Computed values

Calculations on a 2D slab of ZrTi2SnS8 [P2] (1-layer-thick film) with rev-vdW-DF2 yield a cleaving energy of 0.33 J m⁻².
Calculations on an iodine-on-sulfur substitution (I_S) in ordered GeS0.5Te0.5 [Cm] (at -2% equibiaxial strain parallel to the (100) plane ({0001} in the hexagonal setting), 1 of every 9 replaced) with PBEsol yield a unit-cell edge length a of 7.457 Å, a b-axis length of 3.902 Å, a cell length c of 6.664 Å, a mean distance between the dopant and its 3 nearest neighbours of 2.946 Å and a relative change in mean atomic volume of 2.941 %.